Simulation summary

We ran LC-ωPBE-D3(BJ)/SMD//B3LYP-D4 on H3PO4-mediated Si–O bond scission in the SiO2 model cluster Si(OH)2F-OSiH3 in water (microsolvated by 3 extra waters, 1 mol/L etchant, associative route) (remark: this method missed its lab check) and found that its Gibbs free energy of the intermediate (adduct) relative to the separated reactants at 25 °C is 23.9 kJ/mol.
When an O atom (bonded to 2 In and 2 Zn at 2.00 to 2.23 Å) in a-In-Zn-O (cation ratio In:Zn = 1:1) (no defects, quench #6) is calculated with LAK on r2SCAN geometries (remark: such values missed their lab check; a learned potential made the glass), the ¹⁷O C_Q is -1.38 MHz.
We ran rev-vdW-DF2 on atomic H adsorbed on Ru(0001) precovered with 4.9 I per nm² (1.02 nm² cell) and found that its d_min(H–Ru), adsorbate H to surface Ru is 1.81 Å.
We ran RPBE//rev-vdW-DF2 on the reaction Cu(P(CH3)3)(acac)* → Cu(acac)* + P(CH3)3* on Al/Cu-terminated θ-CuAl2(101) (acac: acetylacetonate) (remark: this method puts whole depositions too far uphill) and found that its reaction energy with each species adsorbed separately is -0.69 eV.
When the etch step (*Ge)(*GeH)Ge(OH)2 + H2O(g) → (*GeH)Ge(OH)3 + *GeH (H2O breaking the Ge-Ge back bond; once the site has reacted with 1 H2O) on Ge(110), with one H on each top Ge atom (1.36 nm² cell) is calculated with r2SCAN+rVV10, the Δμz per cell (surface with adsorbed products − initial surface, z pointing out of the surface) is 0.00 e Å.
When an O atom (bonded to 2 In and 1 Ga; 3.02 Å from the defect) at an O vacancy holding two H (charge 0; as two H on metals; the missing O was bonded to 3 In and 1 Zn; nearest metals In at 2.2 Å, Zn at 2.2 Å, In at 2.3 Å, In at 2.5 Å and Ga at 3.2 Å) in amorphous phase of In-Ga-Zn-O with 4:1:1 cation stoichiometry is calculated with DFT (r2SCAN) (remark: not checked against measurements; a learned potential made the glass; with the core hole its sign may differ), the O 1s BE shift (initial state only) vs. mean O BE of the defect-free film is -0.31 eV and the initial-state contribution to the O 1s binding energy shift, referenced to the same atom with no defect present is -0.07 eV.
When an N atom (bonded to 2 C and Si, and to Hf of the surface) of intact adsorbed SiMe2(NMe2)2 on fluorinated (001)-oriented m-HfO2 slab with 7.6 bridge-bonded F atoms per nm² (surface concentration Γ = 0.95 nm⁻²) is calculated with r2SCAN on r2SCAN+rVV10 geometries (remark: one of several forms of this termination; the surface is metastable, as it has a lower form), the N Bader charge (ground state) is -1.44 e, the final-state partial charge on N from Bader analysis, including the charge of the core hole is -1.29 e and the increase in the adsorbate's Bader electron population with the core hole (an overestimate of the charge transfer) is 0.16.
When an O atom (bonded to 2 In and 1 Zn; 1.86 Å from the defect) at interstitial H (charge +1; as a hydroxyl; nearest metals In at 2.5 Å, In at 2.5 Å, In at 2.7 Å, Zn at 3.0 Å and In at 3.3 Å) in amorphous phase of In-Ga-Zn-O with 2:1:2 cation stoichiometry is calculated with DFT (r2SCAN) (remark: such values missed their lab check; a learned potential made the glass), the ¹⁷O C_Q is 4.11 MHz and the quadrupolar asymmetry is 0.34.